Calculated properties

Compound  System  Method  Remark  Core-level Mo 3d5/2 binding energy (from the Fermi level, calibrated to one measured line) [eV]  Core-level Mo 3d5/2 binding-energy shift (relative to the substrate's own line) [eV]
pristine Mo(110)  surface Mo atom (bonded to H and 10 Mo, and to C of the adsorbate; level with the adsorbate-free surface's top heavy atom) beside reacted AlEt3 (split into C4H10Al (on Mo) and C2H5 (on Mo)), at a coverage of 0.89/nm²  PBEsol ΔSCF on r2SCAN+rVV10 geometries  its lab check passed, but had no case like this; other products may be lower  227.75  -0.15